DFT results

DFT (r2SCAN) run on Y2RhPdGa4 (space group Amm2) finished: absorptive part of the interband relative permittivity at 3 eV = 11, absorptive part of the interband relative permittivity at 5 eV = 10
DFT (r2SCAN) run on ScW2 (space group Fd-3m) finished: absorptive part of the interband relative permittivity at 0.5 eV = 99, absorptive part of the interband relative permittivity at 0.75 eV = 56, absorptive part of the interband relative permittivity at 1 eV = 35, absorptive part of the interband relative permittivity at 1.25 eV = 25, absorptive part of the interband relative permittivity at 1.5 eV = 20, absorptive part of the interband relative permittivity at 2 eV = 31
DFT (r2SCAN) run on Ta2Cu (space group I4/mmm) finished: absorptive part of the interband relative permittivity at 0.5 eV = 52, absorptive part of the interband relative permittivity at 0.75 eV = 44, absorptive part of the interband relative permittivity at 1 eV = 37, absorptive part of the interband relative permittivity at 1.25 eV = 34, absorptive part of the interband relative permittivity at 1.5 eV = 26, absorptive part of the interband relative permittivity at 2 eV = 19
DFT (r2SCAN) run on rhombohedral AgPt8Y3 (space group R3m) finished: absorptive part of the interband relative permittivity at 0.5 eV = 71, absorptive part of the interband relative permittivity at 0.75 eV = 53, absorptive part of the interband relative permittivity at 1 eV = 39, absorptive part of the interband relative permittivity at 1.25 eV = 28, absorptive part of the interband relative permittivity at 1.5 eV = 20, absorptive part of the interband relative permittivity at 2 eV = 23
DFT (r2SCAN) run on orthorhombic AlTa3N (space group Cmcm) finished: absorptive part of the interband relative permittivity at 0.5 eV = 46, absorptive part of the interband relative permittivity at 0.75 eV = 37, absorptive part of the interband relative permittivity at 1 eV = 26, absorptive part of the interband relative permittivity at 1.25 eV = 27, absorptive part of the interband relative permittivity at 1.5 eV = 27, absorptive part of the interband relative permittivity at 2 eV = 24
DFT (r2SCAN) run on monoclinic Zn2Pt2Mg (space group C2/m) finished: absorptive part of the interband relative permittivity at 0.5 eV = 37, absorptive part of the interband relative permittivity at 0.75 eV = 30, absorptive part of the interband relative permittivity at 1 eV = 22, absorptive part of the interband relative permittivity at 1.25 eV = 16, absorptive part of the interband relative permittivity at 1.5 eV = 17, absorptive part of the interband relative permittivity at 2 eV = 11
DFT (r2SCAN) run on tetragonal Pd6FeY (space group P4/mmm) finished: absorptive part of the interband relative permittivity at 3 eV = 21, absorptive part of the interband relative permittivity at 5 eV = 7.1
r²SCAN+rVV10 run on monoclinic Bi6Au5 (space group C2/m) finished: absorptive part of the interband relative permittivity at 0.5 eV = 153, absorptive part of the interband relative permittivity at 0.75 eV = 103, absorptive part of the interband relative permittivity at 1 eV = 63, absorptive part of the interband relative permittivity at 1.25 eV = 45, absorptive part of the interband relative permittivity at 1.5 eV = 39, absorptive part of the interband relative permittivity at 2 eV = 24
DFT (r2SCAN) run on monoclinic SnPt2Ba2 (space group C2/c) finished: absorptive part of the interband relative permittivity at 3 eV = 7.9, absorptive part of the interband relative permittivity at 5 eV = 6.6
DFT (r2SCAN) run on tetragonal Pt5Zr3 (space group P4/mmm) finished: absorptive part of the interband relative permittivity at 0.5 eV = 46, absorptive part of the interband relative permittivity at 0.75 eV = 25, absorptive part of the interband relative permittivity at 1 eV = 21, absorptive part of the interband relative permittivity at 1.25 eV = 19, absorptive part of the interband relative permittivity at 1.5 eV = 12, absorptive part of the interband relative permittivity at 2 eV = 11
DFT (r2SCAN) run on orthorhombic BiAu10Sr (space group Pmmm) finished: absorptive part of the interband relative permittivity at 3 eV = 10, absorptive part of the interband relative permittivity at 5 eV = 5.3
DFT (r2SCAN) run on Sc6RuIn5 (space group Cmmm) finished: absorptive part of the interband relative permittivity at 3 eV = 16, absorptive part of the interband relative permittivity at 5 eV = 8.9
DFT (r2SCAN) run on Y3Ni2Sn3 (space group Cmcm) finished: absorptive part of the interband relative permittivity at 3 eV = 13, absorptive part of the interband relative permittivity at 5 eV = 9.1
DFT (r2SCAN) run on rhombohedral La8CO4N3 (space group R-3m) finished: absorptive part of the interband relative permittivity at 0.5 eV = 1.1, absorptive part of the interband relative permittivity at 0.75 eV = 0.45, absorptive part of the interband relative permittivity at 1 eV = 0.32, absorptive part of the interband relative permittivity at 1.25 eV = 0.45, absorptive part of the interband relative permittivity at 1.5 eV = 1.7, absorptive part of the interband relative permittivity at 2 eV = 1.7
DFT (r2SCAN) run on cubic InCuPtNi (space group F-43m) finished: absorptive part of the interband relative permittivity at 3 eV = 8.4, absorptive part of the interband relative permittivity at 5 eV = 5.6
r²SCAN+rVV10 run on orthorhombic CuSr2SbP (space group Cmc2_1) finished: absorptive part of the interband relative permittivity at 3 eV = 7.1, absorptive part of the interband relative permittivity at 5 eV = 7.0
DFT (r2SCAN) run on YHfCu2Sn2 (space group P-3m1) finished: absorptive part of the interband relative permittivity at 0.5 eV = 28, absorptive part of the interband relative permittivity at 0.75 eV = 31, absorptive part of the interband relative permittivity at 1 eV = 26, absorptive part of the interband relative permittivity at 1.25 eV = 18, absorptive part of the interband relative permittivity at 1.5 eV = 15, absorptive part of the interband relative permittivity at 2 eV = 18
DFT (r2SCAN) run on tetragonal Ni5HfSi (space group P4/mmm) finished: absorptive part of the interband relative permittivity at 3 eV = 18, absorptive part of the interband relative permittivity at 5 eV = 12
DFT (r2SCAN) run on tetragonal Ga11Ti5 (space group P4mm) finished: absorptive part of the interband relative permittivity at 0.5 eV = 50, absorptive part of the interband relative permittivity at 0.75 eV = 36, absorptive part of the interband relative permittivity at 1 eV = 28, absorptive part of the interband relative permittivity at 1.25 eV = 31, absorptive part of the interband relative permittivity at 1.5 eV = 29, absorptive part of the interband relative permittivity at 2 eV = 26
DFT (r2SCAN) run on tetragonal PtRhCoFe (space group I-4m2) finished: absorptive part of the interband relative permittivity at 3 eV = 18, absorptive part of the interband relative permittivity at 5 eV = 6.4
DFT (r2SCAN) run on Ir3Ga2S2 (space group R-3m) finished: absorptive part of the interband relative permittivity at 0.5 eV = 15, absorptive part of the interband relative permittivity at 0.75 eV = 4.8, absorptive part of the interband relative permittivity at 1 eV = 6.3, absorptive part of the interband relative permittivity at 1.25 eV = 16, absorptive part of the interband relative permittivity at 1.5 eV = 20, absorptive part of the interband relative permittivity at 2 eV = 23
DFT (r2SCAN) run on Ca2Ni4GaAs3 (space group P-4m2) finished: absorptive part of the interband relative permittivity at 3 eV = 5.6, absorptive part of the interband relative permittivity at 5 eV = 7.9
DFT (r2SCAN) run on Zr2Ta (space group Cm) finished: absorptive part of the interband relative permittivity at 0.5 eV = 134, absorptive part of the interband relative permittivity at 0.75 eV = 79, absorptive part of the interband relative permittivity at 1 eV = 59, absorptive part of the interband relative permittivity at 1.25 eV = 39, absorptive part of the interband relative permittivity at 1.5 eV = 24, absorptive part of the interband relative permittivity at 2 eV = 16
DFT (r2SCAN) run on LaAu3Ga7 (space group R-3c) finished: absorptive part of the interband relative permittivity at 3 eV = 18, absorptive part of the interband relative permittivity at 5 eV = 5.8
DFT (r2SCAN) run on Ca5Rh2Sn (space group I4/mcm) finished: absorptive part of the interband relative permittivity at 3 eV = 9.6, absorptive part of the interband relative permittivity at 5 eV = 4.2
DFT (r2SCAN) run on Ca5Zn4Ga (space group P4/mmm) finished: absorptive part of the interband relative permittivity at 0.5 eV = 44, absorptive part of the interband relative permittivity at 0.75 eV = 19, absorptive part of the interband relative permittivity at 1 eV = 9.6, absorptive part of the interband relative permittivity at 1.25 eV = 6.7, absorptive part of the interband relative permittivity at 1.5 eV = 6.6, absorptive part of the interband relative permittivity at 2 eV = 9.1
DFT (r2SCAN) run on tetragonal ZnAg2Pt5 (space group I4/mmm) finished: absorptive part of the interband relative permittivity at 3 eV = 12, absorptive part of the interband relative permittivity at 5 eV = 4.7
DFT (r2SCAN) run on orthorhombic Al3Cu2Zr2 (space group Cmcm) finished: absorptive part of the interband relative permittivity at 0.5 eV = 46, absorptive part of the interband relative permittivity at 0.75 eV = 47, absorptive part of the interband relative permittivity at 1 eV = 39, absorptive part of the interband relative permittivity at 1.25 eV = 33, absorptive part of the interband relative permittivity at 1.5 eV = 30, absorptive part of the interband relative permittivity at 2 eV = 16
DFT (r2SCAN) run on rhombohedral Zr3Sc5N8 (space group R-3m) finished: absorptive part of the interband relative permittivity at 0.5 eV = 7.4, absorptive part of the interband relative permittivity at 0.75 eV = 1.4, absorptive part of the interband relative permittivity at 1 eV = 0.53, absorptive part of the interband relative permittivity at 1.25 eV = 0.32, absorptive part of the interband relative permittivity at 1.5 eV = 0.34, absorptive part of the interband relative permittivity at 2 eV = 0.23
DFT (r2SCAN) run on PtPS (space group P213) finished: absorptive part of the interband relative permittivity at 0.5 eV = 107, absorptive part of the interband relative permittivity at 0.75 eV = 33, absorptive part of the interband relative permittivity at 1 eV = 24, absorptive part of the interband relative permittivity at 1.25 eV = 17, absorptive part of the interband relative permittivity at 1.5 eV = 8.0, absorptive part of the interband relative permittivity at 2 eV = 2.9
DFT (r2SCAN) run on Zr2Fe2Al (space group Cmmm) finished: absorptive part of the interband relative permittivity at 0.5 eV = 49, absorptive part of the interband relative permittivity at 0.75 eV = 38, absorptive part of the interband relative permittivity at 1 eV = 33, absorptive part of the interband relative permittivity at 1.25 eV = 28, absorptive part of the interband relative permittivity at 1.5 eV = 27, absorptive part of the interband relative permittivity at 2 eV = 28
DFT (r2SCAN) run on tetragonal BiRh4La2As3 (space group P-4m2) finished: absorptive part of the interband relative permittivity at 0.5 eV = 50, absorptive part of the interband relative permittivity at 0.75 eV = 36, absorptive part of the interband relative permittivity at 1 eV = 32, absorptive part of the interband relative permittivity at 1.25 eV = 32, absorptive part of the interband relative permittivity at 1.5 eV = 22, absorptive part of the interband relative permittivity at 2 eV = 15